Simulation summary

When NNb$_{2}$Ru (space group P-6m2) is calculated with BLYP, the near-Fermi-level density of states (DOS, window half-width ≈ 0.2 eV) is 1.100 states/eV per atom and the Fermi velocity averaged over the Fermi surface is 2.692 10⁵ m/s.
When Cu3InAl2 (space group P4/mmm) is calculated with HSE12s, the near-Fermi-level density of states (DOS, window half-width ≈ 0.2 eV) is 0.224 states/eV per atom.
We ran r2SCAN on La2Co2AlSi (space group P4mm) and found that its near-Fermi-level density of states (DOS, window half-width ≈ 0.2 eV) is 0.547 states/eV per atom.
When YRuSi (space group P4/nmm) is calculated with HSE06, the near-Fermi-level density of states (DOS, window half-width ≈ 0.2 eV) is 0.480 states/eV per atom, the G$_{Hill}$ is 68.83 GPa, the VRH-averaged elastic modulus E is 170.9 GPa, the elastic modulus C$_{11}$ is 241.7 GPa, the elastic modulus C$_{12}$ is 81.49 GPa and the elastic modulus C$_{13}$ is 62.79 GPa.
When CsAgAsCl6 (space group C2) (-0.5% uniaxial strain along [001]) is calculated with HSE06 (remark: doubtful: the average over energy may be far from the value at the Fermi level itself, and can even change the other way), the near-Fermi-level density of states (DOS, window half-width ≈ 0.2 eV) is 0.475 states/eV per atom.
We ran BEEF-vdW on Al$_{2}$HfZn (space group I4/mmm) and found that its near-Fermi-level density of states (DOS, window half-width ≈ 0.2 eV) is 0.666 states/eV per atom, its Fermi velocity averaged over the Fermi surface is 4.889 10⁵ m/s, its free-carrier plasma energy averaged over all directions is 5.384 eV, its in-plane Drude plasma frequency is 5.381 eV, its Drude plasma energy ħω_p along the c axis is 5.390 eV and its ⟨ρλ⟩ (orientational average) is 9.975 10⁻¹⁶ Ω m².
We ran LDA on Hf$_{2}$Se (space group P6$_{3}$/mmc) and found that its near-Fermi-level density of states (DOS, window half-width ≈ 0.2 eV) is 0.377 states/eV per atom.
When MoS$_{4}$Ti (space group R3m) (on the lattice of ZrMoS4) is calculated with LDA, the near-Fermi-level density of states (DOS, window half-width ≈ 0.2 eV) is 0.433 states/eV per atom.
When BaCaMo$_{2}$N$_{2}$ (space group P-4m2) is calculated with PBEsol, the near-Fermi-level density of states (DOS, window half-width ≈ 0.2 eV) is 0.366 states/eV per atom, the G$_{Hill}$ is 45.71 GPa, the VRH-averaged elastic modulus E is 119.2 GPa, the elastic modulus C$_{11}$ is 180.0 GPa, the elastic modulus C$_{12}$ is 76.15 GPa and the elastic modulus C$_{13}$ is 62.93 GPa.
We ran MS-B86bl on Mg$_{3}$Ni$_{2}$Rh (space group P4/mmm) and found that its near-Fermi-level density of states (DOS, window half-width ≈ 0.2 eV) is 0.405 states/eV per atom.
We ran optB88-vdW on ZnIn2 (space group Cmmm) (on the lattice of MgIn2) and found that its near-Fermi-level density of states (DOS, window half-width ≈ 0.2 eV) is 0.443 states/eV per atom.
When C$_{4}$GePb$_{5}$ (space group I-4m2) is calculated with r2SCAN+rVV10, the near-Fermi-level density of states (DOS, window half-width ≈ 0.2 eV) is 0.133 states/eV per atom.
We ran PBEsol on Ta2PtGa3 (space group R-3m) (on the lattice of Ta2PtCu3) and found that its near-Fermi-level density of states (DOS, window half-width ≈ 0.2 eV) is 0.340 states/eV per atom.
We ran HSE06 on AlGa$_{2}$InP$_{4}$ (space group C2/m) (on the lattice of InGa2AlAs4) and found that its near-Fermi-level density of states (DOS, window half-width ≈ 0.2 eV) is 0.242 states/eV per atom.
When MgPd2Ag3 (space group P6/mmm) is calculated with HSE06, the near-Fermi-level density of states (DOS, window half-width ≈ 0.2 eV) is 0.243 states/eV per atom, the G$_{Hill}$ is 33.03 GPa, the VRH-averaged elastic modulus E is 88.41 GPa, the elastic modulus C$_{11}$ is 128.6 GPa, the elastic modulus C$_{12}$ is 82.14 GPa and the elastic modulus C$_{13}$ is 54.76 GPa.
When AgBa$_{2}$O$_{3}$ (space group Immm) is calculated with PBEsol, the near-Fermi-level density of states (DOS, window half-width ≈ 0.2 eV) is 0.105 states/eV per atom, the G$_{Hill}$ is 39.89 GPa, the VRH-averaged elastic modulus E is 103.9 GPa, the Poisson's ratio ν$_{H}$ in the Hill approximation is 0.303, the polycrystalline longitudinal sound velocity is 4.570 km s⁻¹ and the shear sound speed (polycrystalline) is 2.431 km s⁻¹.